Computed values

At the RPBE//rev-vdW-DF2 level, cyclo-C(CH2)CHCHCHCH adsorbed on Rh(100) (remark: the same calculation in rev-vdW-DF2 missed its lab check) shows an adsorption energy E_ads (negative = bound) of -2.34 eV and a formation energy referenced to gas-phase CH4 and H2 of 6.10 eV.